Calculated properties

Task: estimate the PBE+SOC result for C2NbSi (R3m).
Answer: density of states within about 0.2 eV of the Fermi level 0.467 states/eV per atom and mean Fermi velocity 3.327 10⁵ m/s

Task: estimate the DFT (PBE) result for Ta2WMo3 (Amm2) (+2.25% shear strain between [001] and [100]).
Answer: density of states within about 0.2 eV of the Fermi level 0.514 states/eV per atom, energy relative to the unstrained cell 2.833 meV/atom and shear stress 2.447 GPa